With TPSS, we obtain for Pt2CoNi4Al7 (Pm) (remark: doubtful: it includes the strain energy of another functional's geometry) a formation energy of -0.72 eV/atom. With rVV10, we obtain for the point defect V_C (q = 0) (site 3 of 4) in Hf5ZrC4N2 (P3m1) (48-atom supercell, elemental reference states) (remark: doubtful: it includes the strain energy of another functional's geometry) a formation energy of 1.67 eV. With LC-ωPBE, we obtain for SnPb2Cd2S5 (Cm) a computed band gap of 5.25 eV. With SevenNet-l3i5 (machine-learned potential), we obtain for Rh2Pd13 (P-1) a shear modulus (Hill average) of 56.55 GPa, a Young's modulus (Hill average) of 153.1 GPa, a Poisson's ratio (Hill average) of 0.354, a longitudinal speed of sound in a polycrystal of 4.655 km/s, a transverse speed of sound in a polycrystal of 2.216 km/s and an elastic Debye temperature of 299.1 K. With DFT-r2SCAN, we obtain for the point defect S_Se (site 1 of 3) in Hg4Zn2Se3Te3 (Pm) (on 1 of 6 sublattice sites) a substitution energy of 0.05 eV. Calculations on the point defect Sn_Tl (site 1 of 2) in RbTlBr3 (R-3) (on 1 of 6 sublattice sites) with DFT-r2SCAN yield a lattice constant a of 8.298 Å, a lattice constant c of 19.61 Å, a mean distance from the doped site to its 6 nearest neighbours of 2.635 Å and a change in volume per atom of 1.151 %. Calculations on Te substituting for S (4-fold site) in V3S4 (P63/m) (1 in 16) with DFT-HSE06 yield a density of states within about 0.4 eV of the Fermi level of 0.268 states/eV per atom. With MACE-MPA-0 (machine-learned potential), we obtain for a neutral Al-on-Ca antisite in Ca2PdAl3 (R-3m) (24-atom cell, from the pure elements) a formation energy of 1.23 eV.